Simulation summary

Fm-3m Rb2PbCl6(111) on R-3m RbHoSe2(0001) / r2SCAN+rVV10 with HSE06 band edges (remark: 4f levels left out) / VBO (Rb2PbCl6 − RbHoSe2) -1.80 eV / CBO (Rb2PbCl6 − RbHoSe2) -2.09 eV
monoclinic PbTi3O7(100) deposited on cubic SrTiO3(110) / r2SCAN+rVV10 with HSE06 band edges / VBO (PbTi3O7 − SrTiO3) 0.830 eV / CBO (PbTi3O7 − SrTiO3) 0.781 eV
β-Mg2Si(111) deposited on orthorhombic La3TaO7(110) / r2SCAN+rVV10 with HSE06 band edges / VBO (Mg2Si − La3TaO7) 3.41 eV / CBO (Mg2Si − La3TaO7) -0.982 eV
Fm-3m Li2O(111) on Pm-3m SrTiO3(100) / r2SCAN+rVV10 / ideal work of separation 1.64 J/m² / d_min (film–substrate) 1.85 Å / dipole potential step across the interface -2.02 eV
cubic Si(100) covered by α-B6O(0001), coincidence cell 2 / r2SCAN+rVV10 / ideal work of separation 3.31 J/m² / d_min (film–substrate) 2.00 Å / dipole potential step across the interface 0.302 eV
fcc Cu(111) covered by β-MoTe2(001), coincidence cell 3 / r2SCAN+rVV10 / ideal work of separation 1.14 J/m² / d_min (film–substrate) 2.59 Å / work function of MoTe2 minus that of Cu -0.319 eV
P4/nmm LaSF(001) on Fm-3m BaO(100) / r2SCAN+rVV10 with HSE06 band edges / VBO (LaSF − BaO) -1.63 eV / CBO (LaSF − BaO) -2.50 eV
hexagonal AgCoO2(10-10) covered by face-centered cubic Pt(110), coincidence cell 2 / r2SCAN+rVV10 / d_min (film–substrate) 2.03 Å / dipole potential step across the interface 0.713 eV